LDA gives a neutral Al interstitial in MnAl5 (P21/m) (36-atom cell, Al-rich) (remark: doubtful: it includes the strain energy of another functional's geometry) an energy of formation of 1.1 eV.

r²SCAN gives KTlSe$_{2}$(101) (I4/mcm, tetragonal) (t$_{film}$ = 13.2 Å) a calculated electronic band gap of 1.5 eV.

HISS predicts that Ti$_{2}$Ru$_{5}$Al$_{3}$(110) (P2/m, monoclinic) (t$_{film}$ = 5.5 Å) has a calculated electronic band gap of 0.0 eV.

mBEEF gives a neutral Hg vacancy (site 2 of 2) in HgZn2S3 (R3) (24-atom cell, from the pure elements) (remark: doubtful: it includes the strain energy of another functional's geometry) an energy of formation of 2.8 eV.